LC-ωPBE run on chalcopyrite lithium indium ditelluride, geometry optimized at the r²SCAN+rVV10 level finished: theoretical least direct gap = 6.73 eV [lab value: band gap 1.46 eV (chalcopyrite)]
r2SCAN+D4 run on rock-salt potassium bromide (space group Fm-3m) finished: theoretical least direct gap = 5.10 eV [lab value: band gap 7.4 eV (rock salt, mostly low-temperature values)]
HISS run on rock-salt BaO (space group Fm-3m), on the r2SCAN structure finished: theoretical least direct gap = 3.89 eV [lab value: smallest direct gap 3.98 eV (NaCl type, single crystal, 2 K, direct gap at X point)]
r2SCAN0 run on alpha-cuprous azide finished: theoretical least direct gap = 3.73 eV [lab value: band gap 4.17 eV]
HISS run on Tl4Nb2S11 (space group P-1), geometry optimized at the r²SCAN+rVV10 level finished: theoretical least direct gap = 2.20 eV
r2SCANh run on Hg3AsS4Cl (space group P6_3mc) finished: theoretical least direct gap = 2.72 eV
r2SCANh run on Pb2VO2(SeO3)2Cl (space group P21) finished: theoretical least direct gap = 2.48 eV
HSE06 hybrid DFT run on iron(III) selenite (space group P6_3/m) finished: theoretical least direct gap = 3.69 eV